First-principles data

We ran HSE06 on Si substituting for Al in Au2Zn2Al (space group P2/c) (1 in 6) and found that its DOS near E_F (about ±0.4 eV) is 0.250 states/eV per atom.